Calculated properties

According to r²SCAN, a BNi3(0 0 1) slab [No. 62] (outermost layer B, subsurface Ni) has a direction-averaged surface stress (tensile positive) of 1.5 N/m. At the r2SCAN with HSE06 band edges level, an O interstitial (O_i) in fergusonite LuNbO4 [No. 15] (in the growth environment that most promotes this defect) shows a defect formation energy ΔHD,q (q = +2, EF = EV) of 1.34 eV, a defect formation energy ΔHD,q (q = +1, EF = EV) of 1.83 eV, a defect formation energy ΔHD,q (q = 0, EF = EV) of 2.73 eV, a defect formation energy ΔHD,q (q = -1, EF = EV) of 5.41 eV and a defect formation energy ΔHD,q (q = -2, EF = EV) of 8.15 eV. According to HSE, Ho on the Zn site (Ho_Zn) in ordered Mg0.75Zn0.25O [No. 8] (remark: 4f levels left out) has a (+/0) thermodynamic transition level above the valence band edge of 4.21 eV and a donor ionization energy (+/0) of 0.11 eV. According to r2SCAN+rVV10, a self-trapped hole in BrHORb2 [No. 11] has a self-trapping energy of 0.91 eV, a height of the level above the top of the valence band of 2.01 eV, an energy cost of the lattice distortion of 1.10 eV and a hopping energy barrier E_hop of 0.33 eV.